strontium titanium tantalum carbide SrTi$_7$Ta$_8$C$_{16}$ [#2] by PBEsol → E$_f$ -0.65 eV atom⁻¹